Simulation summary

the study of adsorption in HSE06+D4 (starting from r²SCAN's structures) run on Al₄GaSb₅(010) surface in Imm2 finished: energy of adsorption of CO from the D4-corrected HSE06 hybrid functional = -0.71 eV
r²SCAN+rVV10 run on Ge4Se9 in Pca21 finished: energy cost of exfoliation per unit area (ΔE_exf) = 12.3 meV Å⁻², exfoliation energy without dispersion correction = 2.14 meV Å⁻²
DFT (r2SCAN) run on ReMnIr6 in P-6m2 finished: computed VBM–CBM gap = 0.0 eV
DFT (r2SCAN) run on Ta₃B₂(100) surface in P4/mbm finished: r2SCAN E_ads(CH₄, molecular) = -0.30 eV
HSE06+D3 run on Pb₁₅CaO₁₆ in Cm finished: computed E_gap with SO coupling = 2.88 eV, mass density = 9.69 g cm⁻³, energy above the lowest-energy combination of other phases = 40 meV atom⁻¹
DFT (r2SCAN) run on AlBe₂Ru₂ in P4/mbm finished: average volume per atom = 11 A^3/atom
DFT (r2SCAN) run on Al₂AsP in P4̄m2 finished: minimum site-exchange energy of two unlike atoms = 4.98 eV
DFT (r2SCAN) run on D03-type vanadium-gallium, non-spin-polarized finished: mass density = 6.87 g cm⁻³, cohesive energy = 4.37 eV atom⁻¹, electronic DOS g(E_F) = 0.519 per eV per atom [lab value: V3Ga (Pm-3n): density 6.64 g/cm³ (x-ray lattice parameters)]